Computed values

KTl2Zn2F7 in I4/mmm by DFT (r2SCAN) => volume 15.3 Å^3/atom
Y3Sc4Rh4 in Immm by DFT (r2SCAN) => 400–700 nm absorption cross section per volume of a sphere in water in the small-particle limit 15 μm²/μm³, 700–1350 nm absorption cross section per volume of a sphere in water in the small-particle limit 5.8 μm²/μm³
orthorhombic Pd4La2CaAs4 in #47 by DFT (r2SCAN) => absorptive part of the interband relative permittivity at 3 eV 14, absorptive part of the interband relative permittivity at 5 eV 7.9
orthorhombic Zn7Co5Ca in #44 by DFT (r2SCAN) => elastic constant C11 231 GPa, elastic constant C12 74.1 GPa, elastic constant C13 51.0 GPa, elastic constant C22 229 GPa, elastic constant C23 35.0 GPa, elastic constant C33 228 GPa